Calculated properties

Ca4Bi6O13 (Amm2)
functional: DFT (LDA)
remark: doubtful: it includes the strain energy of another functional's geometry
ΔH_f: -2.18 eV atom⁻¹

orthorhombic Ag4Zn2Al (No. 65)
functional: DFT-PBEsol
ΔH_f: -0.01 eV atom⁻¹